First-principles data

## amorphous InGaZnO<sub>4</sub>, Ga atom (bonded to 5 O; 3.62 Å from the defect) at an O vacancy (charge +2; the missing O was bonded to 2 In, 1 Ga and 1 Zn; nearest metals In at 2.3 Å, Zn at 2.4 Å, In at 2.5 Å, Ga at 2.8 Å and Zn at 3.3 Å)
LAK on r2SCAN geometries results
remark: such values missed their lab check; a learned potential made the glass
quadrupole interaction constant C_Q of the ⁷¹Ga nucleus: -18.9 MHz